H at an interstitial site in amorphous In-Si-Zn oxide (In:Si:Zn = 3:1:2 at. ratio) (sample #3, 145 atoms) was studied in HSE06 (relaxed in HSE06) + transition-state theory with r2SCAN prefactors (remark: a learned potential made the glass; the activation energy is too high, to judge by measurements on In-Ga-Zn oxides), where its log10 D (cm²/s) at 100 °C, E<sub>F</sub> at the CBM, with trapping in charge state -1 equals -17.1, its log10 D (cm²/s) at 200 °C, E<sub>F</sub> at the CBM, with trapping in charge state -1 equals -13.9, its log10 D (cm²/s) at 300 °C, E<sub>F</sub> at the CBM, with trapping in charge state -1 equals -11.8 and its log10 D (cm²/s) at 400 °C, E<sub>F</sub> at the CBM, with trapping in charge state -1 equals -10.3.
Within HISS + transition-state theory with r2SCAN prefactors, H_i in a-In-Ga-O (In:Ga = 1:1) (sample #1, 180 atoms) (remark: a learned potential made the glass; the activation energy is too high, to judge by measurements) is found to have a lg(D / cm² s⁻¹) at 100 °C for q = +1 of -24.0.
H_i in a-In-Mg-O (In:Mg = 5:1) (sample #4, 145 atoms) was studied in DD-PBE0 + transition-state theory with r2SCAN prefactors (remark: a learned potential made the glass; the activation energy is too high, to judge by measurements on In-Ga-Zn oxides), where its lg(D / cm² s⁻¹) at 100 °C for q = +1 equals -14.1, its lg(D / cm² s⁻¹) at 200 °C for q = +1 equals -11.5, its lg(D / cm² s⁻¹) at 300 °C for q = +1 equals -9.7 and its lg(D / cm² s⁻¹) at 400 °C for q = +1 equals -8.5.
interstitial H in amorphous Ga2O3 (180-atom sample no. 5) was studied in r2SCAN + transition-state theory (remark: a learned potential made the glass; the activation energy is too high, to judge by measurements), where its lg(D / cm² s⁻¹) at 100 °C for q = +1 equals -19.0, its lg(D / cm² s⁻¹) at 200 °C for q = +1 equals -15.3 and its lg(D / cm² s⁻¹) at 300 °C for q = +1 equals -12.9.
O vacancy in amorphous In–Zn–O with a cation ratio In:Zn of 1:1 (sample #3, 162 atoms) was studied in HSE06 + transition-state theory with r2SCAN prefactors (remark: a learned potential made the glass; not checked against measurements; corrected for the glass's own relaxation), where its lg(D / cm² s⁻¹) at 100 °C for q = +2 equals -16.6, its lg(D / cm² s⁻¹) at 200 °C for q = +2 equals -13.6 and its lg(D / cm² s⁻¹) at 300 °C for q = +2 equals -11.7.
H at an interstitial site in amorphous In-Ga-Zn oxide (In:Ga:Zn = 1:1:4 at. ratio) (sample #1, 156 atoms) was studied in HSE06 (relaxed in HSE06) + transition-state theory with r2SCAN prefactors (remark: a learned potential made the glass; the activation energy is too high, to judge by measurements), where its lg(D / cm² s⁻¹) at 100 °C for q = +1 equals -15.4.
Within HSE06 (relaxed in HSE06) + transition-state theory with r2SCAN prefactors, interstitial H in amorphous Ga-Zn oxide (Ga:Zn = 1:2) (156-atom sample no. 5) (remark: a learned potential made the glass; the activation energy is too high, to judge by measurements) is found to have a lg(D / cm² s⁻¹) at 100 °C for q = +1 of -19.7, a lg(D / cm² s⁻¹) at 200 °C for q = +1 of -15.9 and a lg(D / cm² s⁻¹) at 300 °C for q = +1 of -13.4.
Within HISS + transition-state theory with r2SCAN prefactors, oxygen vacancy (V_O) in amorphous indium gallium zinc oxide with In:Ga:Zn = 1:1:2 (sample #2, 162 atoms) (remark: a learned potential made the glass; not checked against measurements) is found to have a log10 D (cm²/s) at 100 °C, E<sub>F</sub> at the CBM, with trapping in charge state 0 of -25.6 and a log10 D (cm²/s) at 200 °C, E<sub>F</sub> at the CBM, with trapping in charge state 0 of -20.4.
H at an interstitial site in amorphous In-W-Zn oxide (In:W:Zn = 3:1:2 at. ratio) (sample-averaged) was studied in HSE06 + transition-state theory with r2SCAN prefactors (remark: a learned potential made the glass; the activation energy is too high, to judge by measurements on In-Ga-Zn oxides), where its log10 D (cm²/s) at 100 °C, E<sub>F</sub> at the CBM, with trapping in charge state -1 equals -21.9, its log10 D (cm²/s) at 200 °C, E<sub>F</sub> at the CBM, with trapping in charge state -1 equals -17.5, its log10 D (cm²/s) at 300 °C, E<sub>F</sub> at the CBM, with trapping in charge state -1 equals -14.7 and its log10 D (cm²/s) at 400 °C, E<sub>F</sub> at the CBM, with trapping in charge state -1 equals -12.7.
Within HSE06 (relaxed in HSE06) + transition-state theory with r2SCAN prefactors, H at an interstitial site in amorphous In-Hf-Zn oxide (In:Hf:Zn = 3:1:2 at. ratio) (sample #4, 145 atoms) (remark: a learned potential made the glass; the activation energy is too high, to judge by measurements on In-Ga-Zn oxides) is found to have a lg(D / cm² s⁻¹) at 100 °C for q = +1 of -18.3, a lg(D / cm² s⁻¹) at 200 °C for q = +1 of -14.9, a lg(D / cm² s⁻¹) at 300 °C for q = +1 of -12.8 and a lg(D / cm² s⁻¹) at 400 °C for q = +1 of -11.2.
interstitial H in amorphous In-Ga-Zn oxide (In:Ga:Zn = 2:3:1) (174-atom sample no. 8) was studied in r2SCAN + transition-state theory (remark: a learned potential made the glass; the activation energy is too high, to judge by measurements), where its log10 D (cm²/s) at 100 °C, E<sub>F</sub> at the CBM, with trapping in charge state -1 equals -17.7.
H_i in a-In-Sn-O (In:Sn = 9:1) (sample #3, 153 atoms) was studied in DD-PBE0 + transition-state theory with r2SCAN prefactors (remark: a learned potential made the glass; the activation energy is too high, to judge by measurements on In-Ga-Zn oxides), where its lg(D / cm² s⁻¹) at 100 °C for q = +1 equals -17.5, its lg(D / cm² s⁻¹) at 200 °C for q = +1 equals -13.9, its lg(D / cm² s⁻¹) at 300 °C for q = +1 equals -11.6 and its lg(D / cm² s⁻¹) at 400 °C for q = +1 equals -10.0.
interstitial H in amorphous In-Ge oxide (In:Ge = 5:1) (155-atom sample no. 2) was studied in HSE06 + transition-state theory with r2SCAN prefactors (remark: a learned potential made the glass; the activation energy is too high, to judge by measurements on In-Ga-Zn oxides; corrected for the glass's own relaxation), where its lg(D / cm² s⁻¹) at 100 °C for q = +1 equals -19.7, its lg(D / cm² s⁻¹) at 200 °C for q = +1 equals -15.9, its lg(D / cm² s⁻¹) at 300 °C for q = +1 equals -13.5 and its lg(D / cm² s⁻¹) at 400 °C for q = +1 equals -11.8.
Within HSE06 + transition-state theory with r2SCAN prefactors, O vacancy in amorphous Ga–Zn–O with a cation ratio Ga:Zn of 1:5 (sample #7, 150 atoms) (remark: a learned potential made the glass; not checked against measurements; corrected for the glass's own relaxation) is found to have a lg(D / cm² s⁻¹) at 100 °C for q = +2 of -22.5, a lg(D / cm² s⁻¹) at 200 °C for q = +2 of -18.1, a lg(D / cm² s⁻¹) at 300 °C for q = +2 of -15.2 and a lg(D / cm² s⁻¹) at 400 °C for q = +2 of -13.1.
H at an interstitial site in amorphous In-Ga-Zn oxide (In:Ga:Zn = 2:1:1 at. ratio) (sample #4, 171 atoms) was studied in HSE06 (relaxed in HSE06) + transition-state theory with r2SCAN prefactors (remark: a learned potential made the glass; the activation energy is too high, to judge by measurements), where its lg(D / cm² s⁻¹) at 100 °C for q = +1 equals -16.6.